Computed values

ZrSnSe2S2 in P2/m, 2 + 2 superlattice / PBE+D3(BJ) / density of states within about 0.4 eV of the Fermi level: 0.204 states/eV per atom
CoIrAl2 in P4/mmm / TPSS / density of states within about 0.4 eV of the Fermi level: 0.297 states/eV per atom / spin polarisation near the Fermi level: 33.58 %
NbS2, sheet, two layers, turned 180°, S over Nb / PBE+D3(BJ) / density of states within about 0.2 eV of the Fermi level: 0.852 states/eV per atom / binding energy of the two layers: 0.509 J/m²
gallium telluride (GaTe), 2D sheet, two layers, turned 180°, Te over Ga / PBE+D3(BJ) / lattice constant a: 4.073 Å / mean distance to the nearest neighbour: 2.561 Å / height between the outermost atoms: 13.38 Å / spacing of the two layers' centres: 8.368 Å
Pb4GeCSn2 in P-4m2, 1 + 1 superlattice / WC / density of states within about 0.4 eV of the Fermi level: 0.379 states/eV per atom
Zn2PBr, sheet, two layers, parallel, Br over Zn / RPBE (remark: doubtful: the gap is so narrow that the bands may be crossed or inverted) / calculated smallest direct gap: 0.135 eV
AgCuIn2S4 in I-4 / LDA / volume: 21.5 Å³/atom
lead bromide (PbBr2), 2D sheet, two layers, parallel, Br over a deeper Br / optB88-vdW / ionization energy: 7.12 eV